First-principles data

Crystal; System; Method; Remark; Shortest bond from adsorbate W to surface W [Å]; Shortest F–W bond length between adsorbate and surface [Å]; max. W-F bond length (adsorbate) [Å]
WF6 adsorbed on (112)-oriented, Si-terminated tetragonal WSi2 after prior adsorption of 18.5 W atoms/nm²; slab cell with a surface area of 1.24 nm²; rev-vdW-DF2; "an adsorbed state may be short-lived; it may split as it lands; the layer is metastable"; 2.77; 2.04; 2.15